According to r2SCAN+rVV10, a free-standing (112) film of 10 cation layers cut from anatase (I41/amd) TiO2 (bare) (remark: not checked against measurements) has a diagonal component of the surface stress tensor along the 5.34 Å cell edge (tension positive) of -1.43 N/m, a transverse surface stress (90° to the 5.34 Å cell axis, tensile > 0) of -0.06 N/m and a shear surface stress abs(f_12) (axis 1 along the 5.34 Å lattice vector) of 0.00 N/m.